[r2SCAN] Ti2VB4 [Immm]: average volume per atom = 9.3 A^3/atom
[r2SCAN] Li4CdZnSn2 [P-4m2]: average volume per atom = 18.1 A^3/atom
[r2SCAN] Zr3CoB7 [Cmcm]: average volume per atom = 9.9 A^3/atom
[r2SCAN] LaMg4Al2 [Cmmm]: average volume per atom = 23.8 A^3/atom
[r2SCAN] Na2La2PtO6 [C2]: average volume per atom = 13.5 A^3/atom
[r2SCAN] Co2AuS4 [Fd-3m]: average volume per atom = 16.1 A^3/atom
[r²SCAN+U] MnTi5(PO4)6 [P1]: average volume per atom = 12.3 A^3/atom
[r²SCAN+rVV10] RbICl2 [R-3m]: average volume per atom = 32.0 A^3/atom
[r2SCAN] Y2PdAgGa4 [Amm2]: average volume per atom = 18.7 A^3/atom
[r2SCAN] VAl14 [P4_2/mnm]: average volume per atom = 15.8 A^3/atom
[r2SCAN] SrNi2Ga9 [P6/mmm]: average volume per atom = 17.5 A^3/atom
[r2SCAN] Pd4Cu5Al [P-1]: average volume per atom = 13.1 A^3/atom